Within HSE06, InAlGa2O6 (Cm) is found to have an energy of formation of -2.1 eV per atom.